Computed values

monoclinic HfO2(-111) bearing 2.3 terminal OH and 2.3 bridging OH per nm² (hydroxylated), reaction O-H* + MgCp2 → O-Mg(C5H5)* + CpH (first ligand exchange), 1.31 nm² cell
functional: r2SCAN+rVV10
remark: other bonds change too
ΔZPE (separated reactants → transition state): -0.12 eV
ZPE correction to the reaction energy from separated reactants to separated products: -0.01 eV

amorphous SiO2 surface with 4.1 OH groups per nm², band of the twist of CH2 bonded to C and N (mixed with the rock of CH3 bonded to C; the lower in wavenumber of 2 such; one mode per cell) at the reacting site before the step O-H* + (O)2Hf(NEtMe)2* → (O)3Hf(NEtMe)* + HNEtMe (earlier: Hf(NEtMe)4 binds at O-H and loses NEtMe as HNEtMe, then the grafted group loses NEtMe as HNEtMe to another O-H), 1.5 nm² cell
functional: GGA-PBEsol
remark: not checked against measurements; one small patch, and a learned potential made the glass; rough, from few k-points
in-plane IR intensity per cell (x + y): 0.7 km/mol